t-ZrO2, Fe_i
functional: DD-RSH-CAM
remark: a lower state may be missing; less sure for a partly filled d or f shell; this method missed its lab check
transition level (3+/5+) above Ev: 2.43 eV
transition level (3+/5+) below Ec: 4.24 eV
triple donor level (2+/3+) above Ev: 3.50 eV
triple donor level (2+/3+) below Ec: 3.17 eV
double donor level (+/2+) above Ev: 4.78 eV
double donor level (+/2+) below Ec: 1.89 eV

cubic Dy2O3, Al_i
functional: HSE06 hybrid DFT
remark: a lower state may be missing; the host's gap may be too narrow; this method missed its lab check; 4f levels left out
triple donor level (2+/3+) above Ev: 4.18 eV
triple donor level (2+/3+) below Ec: 1.29 eV
double donor level (+/2+) above Ev: 4.49 eV
double donor level (+/2+) below Ec: 0.98 eV
donor level (0/+) above Ev: 4.79 eV
donor level (0/+) below Ec: 0.68 eV

monoclinic HfO2, Au_i, total magnetic moment 0 μB for q = +1 and 1 μB for q = 0
functional: HISS
remark: one charge is never the lowest (negative U); this method missed its lab check
donor level (0/+) above Ev: 4.83 eV
donor level (0/+) below Ec: 1.75 eV

wurtzite AlN, Zr_Al, total magnetic moment 1 μB for q = 0 and 2 μB for q = -1
functional: HISS
remark: this method missed its lab check
acceptor level (−/0) above Ev: 5.82 eV
acceptor level (−/0) below Ec: 0.79 eV